First-principles data

Q: What does MACE-MPA-0 (machine-learned potential) give for a sheet of HfSeTe (+0.75% biaxial strain in its plane)?
A: The lowest q = 0 optical phonon frequency ν_opt (minus sign if imaginary) is 98.63 cm^-1.

Q: What does DFT (r2SCAN) give for HfSnO₄ [Cmmm]?
A: The bulk modulus K is 220 GPa.